Computed values

A complex of a substitutional magnesium impurity at the silicon site and a substitutional carbon impurity at the oxygen site (MgSi–CO) in α-quartz SiO2 was studied in HSE06 hybrid DFT (remark: C_O–Mg_Si(+1) may not be converged), where its net spin moment (charge +1) equals 1 μB.
Within HSE06 hybrid DFT, Ta on Hf's site in HfO2 [Pca21] is found to have a net spin moment (charge +1) of 0 μB, a net spin moment (charge 0) of 1 μB and a net spin moment (charge -1) of 2 μB.
Within HSE06 hybrid DFT, Cl on C's site next to interstitial C in 4H-SiC [P63mc] (remark: Cl_C–C_i(0) has rearranged away from the named sites) is found to have a net spin moment (charge 0) of 1 μB.
A complex of a substitutional scandium impurity at the gallium site and a substitutional sulfur impurity at the nitrogen site (ScGa–SN) in gallium nitride GaN was studied in HSE06 hybrid DFT, where its net spin moment (charge +1) equals 0 μB.
A complex of copper in an interstitial position and a substitutional nitrogen impurity at the oxygen site (Cu_{i}–N_{O}) in alpha-Al2O3 was studied in HSE06 hybrid DFT (remark: another spin is within 0.1 eV), where its net spin moment (charge +3) equals 3 μB.